{"formula": "intermetallic GaAl", "sg": "C2/m", "case": "(100) facet, 4.7 Å thick film", "xc": "DFT-r2SCAN", "remark": "doubtful", "density of states within about 0.2 eV of the Fermi level [states/eV per atom]": 0.481}
{"formula": "pyrite-type ZnSe2", "sg": "Pa-3", "case": "(110) surface, 6.7 Å film", "xc": "WC", "remark": "doubtful: it includes the strain energy of another functional's geometry", "surface energy [J/m2]": 0.60}
{"formula": "germanium(IV) sulfide", "sg": "P4_2/nmc", "xc": "HSE06@PBE", "theoretical band gap [eV]": 2.11, "experiment": "GeS2 (phase not stated): band gap 3.4 eV"}
{"formula": "hafnium niobium carbide (Hf4NbC5)", "sg": "I4/mmm", "xc": "SCAN", "density of states within about 0.4 eV of the Fermi level [states/eV per atom]": 0.190}
{"formula": "HP3-silicon disulfide", "case": "neutral S vacancy defect (VS), supercell of 24 atoms", "xc": "PBE+D3(BJ)", "theoretical widest gap near the Fermi level [eV]": 2.693, "theoretical gap between filled and empty levels [eV]": 2.693}
{"formula": "TaSe2", "sg": "P63/mmc", "case": "Te substituting for Se, 1 in 16", "xc": "PET-MAD-S 1.6 (machine-learned potential)", "remark": "doubtful: it includes the strain energy of another functional's geometry", "substitution energy [eV]": 0.73}
{"formula": "In5P4As", "sg": "Imm2", "case": "(100) facet, 8.5 Å thick film", "xc": "PBE+D3(BJ)", "ionization energy [eV]": 5.16}
{"formula": "SbBr3", "sg": "C2/m", "case": "sheet, 4 layers", "xc": "DFT-r2SCAN", "electron affinity [eV]": 4.21}
{"formula": "Ga5As4Sb", "sg": "Cm", "case": "(010) facet, 8.1 Å thick film", "xc": "DFT-PBEsol", "mean distance to the nearest neighbour [Å]": 2.455, "distance between the film's outermost nuclei [Å]": 6.974, "shortest distance between two atoms [Å]": 2.418}
{"formula": "H2Cd2O2BrCl", "sg": "P3m1", "case": "(11-20) facet, 9.2 Å thick film", "xc": "DFT-r2SCAN", "electron affinity [eV]": 3.86}
{"formula": "intermetallic Co3Au", "sg": "Pm-3m", "xc": "DFT-PBE", "energy of formation [eV/atom]": 0.17}
{"formula": "Cd3S2Se", "sg": "P3m1", "case": "neutral S vacancy (site 1 of 2), 54-atom cell", "xc": "DFT-r2SCAN", "theoretical widest gap near the Fermi level [eV]": 1.503, "theoretical gap between filled and empty levels [eV]": 1.503}
{"formula": "As2S2Se", "sg": "I41md", "xc": "PBEsol+D3", "remark": "doubtful: it relaxed to a cell whose proportions differ from the given one's by over 8%", "volume [Å³/atom]": 24.5}
{"formula": "indium vanadium carbide (InVC2)", "sg": "Cm", "case": "Hf incorporated on the In sublattice (Hf(In)), 25% Hf-doped, at a (11-20) biaxial strain of +1.5% (ordered structure's axes)", "xc": "DFT-PBEsol", "lattice constant a [Å]": 5.984, "lattice constant b [Å]": 3.330, "lattice constant c [Å]": 5.863, "mean distance from the doped site to its 4 nearest neighbours [Å]": 2.160, "change in volume per atom [%]": -0.831}
{"formula": "SnSi2CGe2", "sg": "Imm2", "case": "(010) facet, 3.9 Å thick film", "xc": "PET-OMAD-S (machine-learned potential)", "surface energy [J/m2]": 0.85}
{"formula": "intermetallic LaNiPt4", "sg": "Cmmm", "xc": "DFT-r2SCAN", "remark": "doubtful: it includes the strain energy of another functional's geometry", "energy of mixing from LaNi5 and LaPt5 in the P6/mmm structure [meV/atom]": -47.95}